{"formula": "Ba₂LaSbO₆", "sg": "Fm-3m, #225", "xc": "r2SCAN meta-GGA", "per-atom electron population of the occupied Sb(5s) states": 0.7, "centroid of the occupied Sb 5s PDOS (E_VBM = 0) [eV]": -6.79, "per-atom electron population of the occupied Sb(5p) states": 1.1, "centroid of the occupied Sb 5p PDOS (E_VBM = 0) [eV]": -3.68, "per-atom electron population of the occupied O(2p) states": 5.1, "centroid of the occupied O 2p PDOS (E_VBM = 0) [eV]": -1.51}